Simulation summary

r2SCAN+rVV10 gives the monoclinic CH<sub>3</sub>NH<sub>3</sub>AsO<sub>2</sub>·H<sub>2</sub>O (101) surface in P2<sub>1</sub> (terminated by H (out of HN) over O, half a plane of H, 2 H, O, 2 H, HN and C, from the bulk band edges) an ionization potential (IP) of 4.73 eV.
r2SCAN+rVV10 gives the trigonal ordered Mg<sub>0.5</sub>Hg<sub>0.5</sub>Se (11-20) surface in P3m1 (terminated by MgHgSe<sub>2</sub> over MgHgSe<sub>2</sub>) a mean in-plane tensile surface stress of 0.4 N/m.